{"formula": "amorphous Al2O3 with 7.2 OH per nm²", "case": "reaction Ru(tmm)(CO)3 → Ru(tmm)(CO)2* + CO (Ru(tmm)(CO)3 = tricarbonyl(trimethylenemethane)ruthenium) at a full inhibitor layer of aniline (bound by aniline + OH* → C6H6N* + H2O; 4.5 per nm²), less one molecule per cell,, 1.11 nm² cell", "xc": "HSE06-D3(BJ)//r²SCAN+rVV10", "remark": "not checked against measurements; from a constrained structure, not a true saddle; one patch of a glass that a learned potential made; the slab has a lower form", "ΔETS (vs. separated reactants) [eV]": 3.35, "ΔE‡ (from the adsorbed state) [eV]": 3.89, "change in transition-state energy on inhibition, inhibited minus uninhibited, most favourable site on each surface [eV]": 2.60}
{"formula": "zinc-blende InP", "sg": "F-43m", "case": "vacancy of In next to a vacancy of P, charge -2, atom: In with 4 P at 2.52 to 2.59 Å, 4.0 Å from the defect", "xc": "r2SCAN", "QTAIM atomic charge of In in the ground state [e]": 0.79, "Δq_Bader(In) relative to the pristine bulk [e]": -0.03}
{"formula": "cubic diamond (carbon)", "case": "substitutional O (OC), charge -1, spin 1/2, about Cs symmetry, nucleus: C with 4 C at 1.53 to 1.55 Å, 2.34 Å from the atom with the most spin", "xc": "PBEsol on HSE06 geometries", "isotropic ¹³C hyperfine coupling constant [MHz]": 14.1, "axial component b of the carbon-13 hyperfine tensor (A∥ = a + 2b) [MHz]": 1.71, "net unpaired spin inside the atomic Voronoi polyhedron [electrons]": 0.015}
{"formula": "solid Zr(C17H33N2Si2)(Me) (C17H33N2Si2 has SMILES CC(C)(C)[N-][Si](C)(C)c1ccc[c-]1[Si](C)(C)[N-]C(C)(C)C)", "case": "molecular solid, space group: P21/c, formula units per primitive cell: 4", "xc": "PBE0-D4//rev-vdW-DF2", "remark": "the same calculation in rev-vdW-DF2 missed its lab check on differences between like compounds", "sublimation energy at 0 K without ZPE [kJ/mol]": 104.6, "subl. enthalpy (298 K, ΔE_static − 2RT approximation) [kJ/mol]": 99.7, "D4 dispersion correction to the static sublimation energy [kJ/mol]": 123.0}
{"formula": "a free-standing (001) film of 12 cation layers cut from monoclinic (P21/c) ZrO2", "case": "bare", "xc": "r²SCAN+rVV10", "remark": "not checked against measurements", "layer-averaged cation Bader charge (cation layer 1 from the surface, mean of top and bottom) [e]": 2.60, "layer-averaged cation Bader charge (cation layer 2 from the surface, mean of top and bottom) [e]": 2.67, "layer-averaged cation Bader charge (cation layer 3 from the surface, mean of top and bottom) [e]": 2.67, "layer-averaged cation Bader charge (cation layer 4 from the surface, mean of top and bottom) [e]": 2.67, "layer-averaged cation Bader charge (cation layer 5 from the surface, mean of top and bottom) [e]": 2.67, "layer-averaged cation Bader charge (cation layer 6 from the surface, mean of top and bottom) [e]": 2.67}
{"formula": "rock-salt MgO", "case": "(111) film clamped to the lattice of NbN, space group R-3m", "xc": "DD-PBE0 on r²SCAN+rVV10 geometries", "remark": "not checked against measurements", "calculated energy band gap [eV]": 6.7}
{"formula": "gas-phase reaction GeF4(thf) → GeF4 + THF", "case": "thf: tetrahydrofuran", "xc": "ωB97M-V//PBE0-D3(BJ)", "remark": "not checked against measurements", "ΔH_diss(298 K) of the bond [kJ/mol]": 58.0, "ΔG_rxn at 298 K and 1 bar [kJ/mol]": 12, "ΔG_rxn at 500 K and 1 bar [kJ/mol]": -20, "ΔG_rxn at 700 K and 1 bar [kJ/mol]": -52}
{"formula": "gas-phase ligand exchange Al(N(CH3)2)3 + BH3 → AlH(N(CH3)2)2 + BH2N(CH3)2", "xc": "ωB97M-V//ωB97X-D3(BJ)", "remark": "not checked against measurements", "enthalpy of reaction at 298 K [kJ/mol]": -91.8, "ΔrG(100 °C, 1 bar) [kJ/mol]": -101.9, "ΔrG(200 °C, 1 bar) [kJ/mol]": -105.1, "ΔrG(300 °C, 1 bar) [kJ/mol]": -108.2, "ΔrG(400 °C, 1 bar) [kJ/mol]": -111.4}
{"formula": "reaction Ru(tmm)(CO)3(g) + SiH3CH3(g) → RuSi(s) + 5/3 CH3CCH(g) + 3 CO(g) + 8/3 H2(g)", "case": "tmm: trimethylenemethane", "xc": "optB88-vdW//rev-vdW-DF2", "remark": "this method missed its lab check, putting depositions too far uphill", "reaction energy from total electronic energies [eV]": 4.51, "reaction Gibbs energy at 200 °C with all gaseous species at partial pressures of 1 bar [eV]": 0.43, "reaction Gibbs energy at 300 °C with all gaseous species at partial pressures of 1 bar [eV]": -0.31, "reaction Gibbs energy at 400 °C with all gaseous species at partial pressures of 1 bar [eV]": -1.05}
{"formula": "cubic ruthenium metal", "sg": "Fm-3m", "case": "substitutional Ga solute on the Ru site at a coherent (111) twin boundary", "xc": "r2SCAN", "remark": "this method missed its lab check; the reference site may not be converged", "Δγ per 1% of sites (dilute random solution estimate) [mJ/m²]": 9.3}
{"formula": "polar orthorhombic (Pca21) HfO2 with Zr on 75% of the cation sites, with the dopants filling adjacent cation planes in turn, normal to the polar phase's a axis", "case": "stress-free, Zr24Hf8O64 cell, single domain, axis 1 the long one and 3 along the polarization as counted from fluorite", "xc": "PBEsol", "remark": "not checked against measurements", "piezoelectric stress constant e33 [C m⁻²]": -1.51, "piezoelectric stress constant e31 [C m⁻²]": -1.55, "piezoelectric stress constant e32 [C m⁻²]": -1.70, "piezoelectric stress constant e15 [C m⁻²]": -0.25, "piezoelectric stress constant e24 [C m⁻²]": 0.75}
{"formula": "bare W(110)", "case": "reaction [O]* + HfCp(NMe2)3 → NMe2* + [O]Hf(C5H5)(NMe2)2 (HfCp(NMe2)3 = (cyclopentadienyl)tris(dimethylamido)hafnium) at a full inhibitor layer of butanoic acid (bound by nPrCOOH → C4H7O* + O* + ½ H2; 4.0 per nm²), 1.48 nm² cell, gas at 10 Pa", "xc": "transition-state theory on optB88-vdW//r²SCAN+rVV10", "remark": "not checked against measurements; from a constrained structure, not a true saddle; with estimated vibrations", "log10(k/s⁻¹) from the adsorbed state at 250 °C": -30.9}
{"formula": "amorphous ternary oxide containing gallium and zinc in a mole ratio of 5 to 1", "case": "O atom (neighbours Ga at 1.81 Å (which has 3 O), Ga at 1.88 Å (4 O), Ga at 1.97 Å (5 O); 1.96 Å from the defect) at an O vacancy holding one H (charge 0; as H on metal; the missing O was bonded to 3 Ga; nearest metals Ga at 1.6 Å, Ga at 1.7 Å, Ga at 1.9 Å, Zn at 3.2 Å and Ga at 3.3 Å)", "xc": "r2SCAN", "remark": "a learned potential made the glass; this form is never the stable one in HSE06", "atomic s spin population ρs in the PAW sphere [electrons]": 0.005, "p contribution to the atom's net spin in its projector augmented-wave (PAW) sphere [electrons]": 0.080}
{"formula": "In-Ga-Zn oxide (amorphous, 2:1:1 metal atomic ratio)", "case": "O atom (neighbours Ga at 1.86 Å (which has 4 O), Zn at 1.92 Å (4 O), In at 2.14 Å (6 O)), undefected host, quenched structure no. 6", "xc": "HSE06 ΔSCF on r²SCAN geometries", "remark": "not checked against measurements; a learned potential made the glass", "ΔBE(O 1s) relative to the O mean in the defect-free film [eV]": -0.09}
{"formula": "pristine copper (111) substrate", "case": "Br atom (bonded to Ti, and to Cu of the surface; one of 2 alike) of intact adsorbed TiBr4, adsorbate coverage of 1.14 per nm²", "xc": "r²SCAN on r²SCAN+rVV10 geometries", "atoms-in-molecules (AIM) charge on Br in the ground state [e]": -0.53, "q_Bader(Br) with the core hole (hole charge included) [e]": 0.00, "increase in the adsorbate's Bader electron population with the core hole (an overestimate of the charge transfer)": 0.67}
{"formula": "gas-phase reaction SnMe(NMe2)3 + H2O → SnMe(NMe2)2(OH) + HNMe2", "xc": "CCSD(T)//PBE0-D3(BJ)", "remark": "not checked against measurements", "reaction enthalpy at 298 K [kJ/mol]": -23.6}